Calculated properties

When a C atom (bonded to 3 H and O) of intact adsorbed MeOH on hydroxylated monoclinic HfO2(-111), with 2.3 terminal OH, 2.3 bridging OH and 2.3 H2O per nm² (coverage 0.76 per nm²) is calculated with HSE06 ΔSCF on r2SCAN+rVV10 geometries (remark: not checked against measurements), the BE(C 1s) − BE(1s of C bonded to 3 H and O in gaseous MeOH) is -0.44 eV. When a C atom (in C10H31N5Ta; bonded to 3 H and N; one of 10 alike) of reacted Ta(NMe2)5 (turned into C10H31N5Ta (with H from the slab, on O)) on amorphous SiO2 with 4.1 OH per nm² (coverage 0.69 per nm²) is calculated with PBEsol ΔSCF on r2SCAN+rVV10 geometries (remark: not checked against measurements; one small patch, and a learned potential made the glass; the surface is metastable, as it has a lower form; other products may be lower), the core-level C 1s binding-energy shift relative to C bonded to 3 H and N in gaseous Ta(NMe2)5 is -0.05 eV. We ran r2SCAN ΔSCF on r2SCAN+rVV10 geometries on a C atom (in a molecule with no bond to the surface; bonded to H and 2 C; one of 4 alike) of intact adsorbed benzotriazole on hydroxylated α-Al2O3(0001) surface with 15.3 bridging OH groups per nm² (surface coverage 0.73 nm⁻²) (remark: not checked against measurements) and found that its core-level C 1s binding-energy shift (relative to C bonded to H and 2 C in gaseous benzotriazole, a mean over 4 such atoms) is -1.08 eV, its initial-state part of the C 1s shift (relative to C bonded to H and 2 C in gaseous benzotriazole, a mean over 4 such atoms) is -0.29 eV and its final-state (screening) part of the C 1s shift (relative to C bonded to H and 2 C in gaseous benzotriazole, a mean over 4 such atoms) is -0.79 eV.